Computed values

[HSE06 + Boltzmann transport with a constant relaxation time] orthorhombic Lu₇Pd₂Te₂ in #44, relaxed using the r2SCAN functional, a the shortest axis and b the longest (remark: the same calculation in r2SCAN missed its lab check on Hall coefficients for a constant mean free path; so anisotropic that a polycrystal's value can lie far from the mean): ordinary low-field Hall coefficient RH for B ∥ a at 295 K (negative for electrons) = -3.22 ×10⁻¹⁰ m³/C, ordinary RH (B ∥ b, B → 0, 295 K) = -6.58 ×10⁻¹⁰ m³/C, ordinary weak-field Hall coefficient at 295 K with the field along the c axis (negative for electron-like carriers) = -1.31 ×10⁻¹⁰ m³/C, orientationally averaged weak-field ordinary Hall coefficient at 295 K = -3.70 ×10⁻¹⁰ m³/C
[PBEsol + Boltzmann transport with a constant mean free path] monoclinic VP₂ in #12, structure optimized with r2SCAN, axes chosen so that a > c > b (remark: the same calculation in r2SCAN missed its lab check; a component's sign depends on the scattering that is assumed): orientationally averaged weak-field ordinary Hall coefficient at 295 K = -6.46 ×10⁻¹⁰ m³/C